Simulation summary

| Crystal | Symmetry | System | Functional | Acceptor ionization energy ΔEA from the valence band edge [eV] | Distance of the deepest charge transition level from the closer band edge [eV] |
|---|---|---|---|---|---|
| orthorhombic SiS2 | Ibam | Al_Si center | r2SCAN+rVV10, against HSE06's band edges | 1.00 | 1.00 |
| orthorhombic LaGaO3 | Pnma | Mg_Ga center | r2SCAN, against HSE06's band edges | 0.66 | 0.66 |